Task: estimate the PBEsol result for Si: silicon with 3 B and 1 Ga added, and 3 Si removed, structure 69a0db.
Answer: energy from the start 0.32 eV

Task: estimate the PBEsol result for HfO2: monoclinic HfO2 with 1 N and 1 H added, structure 0c184a.
Answer: energy from the start -1.32 eV